Computed values

Q: What does DFT-HSE06 give for a neutral Zr vacancy (next to 6 Se) in ZrPtSe2Te2 (P3m1) (36-atom cell)?
A: The near-Fermi-level density of states (DOS, window half-width ≈ 0.4 eV) is 0.252 states/eV per atom.

Task: estimate the DFT-HSE06 result for AgPtRh (P2/m, No. 10).
Answer: average volume per atom 15.3 A^3/atom

Task: estimate the PET-MAD-S 1.6+D3(BJ) (machine-learned potential) result for the At_Ag^{×} defect in AgCa2O6At (R3, No. 146) (40-site supercell, all Δμ = 0 relative to the elemental phases).
Answer: formation enthalpy 0.15 eV

Task: estimate the DFT-r2SCAN result for a (110)-oriented surface of Zr5Se4 (I4/m, No. 87) (21.9-Å-thick slab).
Answer: ⟨d_NN⟩ 2.768 angstrom, distance between the top and bottom atomic planes of the slab 19.55 angstrom and separation of the closest pair of atoms 2.733 angstrom